Crystal & Space group & Case & Method & Remark & Isotropic ⁷³Ge hyperfine coupling a [MHz] & Axial ⁷³Ge hyperfine coupling b (A∥ = a + 2b) [MHz] \\
\hline
α-quartz SiO$_2$ & - & substitutional boron impurity at the silicon site complexed with a substitutional germanium impurity at the silicon site, charge +1, spin 1, about C1 symmetry, nucleus: Ge with 4 O at 1.71 to 1.79 Å, part of the defect, 3.55 Å from the atom with the most spin & PBEsol on HSE06 geometries & HSE06, which gave the structure, may spread the hole too far; the isotropic part lacks core polarization & 1.92 & -0.17 \\
zinc blende Si$_{0.5}$Ge$_{0.5}$ & No. 216 & iron in an interstitial position, an ordered alloy, charge 0, spin 1, about Td symmetry, nucleus: Ge with 4 Si at 2.40 Å, 4.8 Å from the atom with the most spin, mean of 4 alike & HSE06 & the isotropic part lacks core polarization & 4.44 & -0.12 \\
diamond cubic Si & No. 227 & germanium on a lattice site complexed with iron in an interstitial position, charge +1, spin 3/2, about Cs symmetry, nucleus: Ge with 4 Si at 2.39 to 2.43 Å and 1 Fe at 2.83 Å, part of the defect, 2.83 Å from the atom with the most spin & PBEsol on HSE06 geometries & the isotropic part lacks core polarization & -2.61 & 0.27 \\
beta-Si$_3$N$_4$ & - & substitutional germanium impurity at the silicon site, charge -1, spin 1/2, about Cs symmetry, nucleus: Ge with 4 N at 1.88 to 1.92 Å, part of the defect and with the most spin & PBEsol on HSE06 geometries & this charge is never the stable one; the isotropic part lacks core polarization & -605 & -7.12 \\
alpha-Al$_2$O$_3$ & No. 167 & substitutional germanium impurity at the aluminum site complexed with an aluminum vacancy, charge -1, spin 1/2, about C1 symmetry, nucleus: Ge with 6 O at 1.84 to 1.95 Å, part of the defect, 5.46 Å from the atom with the most spin & DD-PBE0 on HSE06 geometries & the isotropic part lacks core polarization & 0.11 & -0.02 \\
Ge-I & - & germanium vacancy, at the measured lattice, charge -3, spin 1/2, about C1 symmetry, nucleus: Ge with 3 Ge at 2.49 to 2.53 Å, with the most spin & PBEsol on HSE06 geometries & probably depends on the cell's size; sensitive to the k-mesh; the isotropic part lacks core polarization & -122 & -4.63 \\
α-quartz GeO2 & P3121 & vacancy of O next to a vacancy of O, charge +1, spin 1/2, about C1 symmetry, nucleus: Ge with 3 O at 1.76 to 1.77 Å and 1 Ge at 2.56 Å, 2.56 Å from the atom with the most spin & DD-PBE0 on HSE06 geometries & this charge is never the stable one; the isotropic part lacks core polarization & -258 & -8.49 \\
ordered Hf$_{0.5}$Zr$_{0.5}$O$_2$ & No. 7 & substitutional germanium impurity at the hafnium site, polar orthorhombic phase, Hf and Zr in alternate (001) planes, charge +1, spin 1/2, about C1 symmetry, nucleus: Ge with 6 O at 1.89 to 1.98 Å, part of the defect, 1.89 Å from the atom with the most spin & DD-PBE0 on HSE06 geometries & the isotropic part lacks core polarization & 15.2 & 0.38 \\